DFT results

Task: estimate the DFT-HSE06 result for zinc replacing copper (site 3 of 6) in Cu2Ag [Cm, #8] (1 in every 24 substituted).
Answer: density of states within about 0.4 eV of the Fermi level 0.234 states/eV per atom